At the HSE06 level, B_C–Si_C in cubic C (carbon) (space group Fd3̄m) (charge 0, spin 1/2, about C3v symmetry, nucleus: C with 4 C at 1.53 to 1.55 Å, 2.31 Å from the atom with the most spin, mean of 3 alike) shows a smallest-magnitude principal value of the ¹³C hyperfine tensor of 18.5 MHz, a principal ¹³C hyperfine coupling constant of intermediate magnitude of 18.7 MHz, a largest-magnitude principal value of the ¹³C hyperfine tensor of 36.3 MHz and a core contribution to A_iso(¹³C) of -5.76 MHz.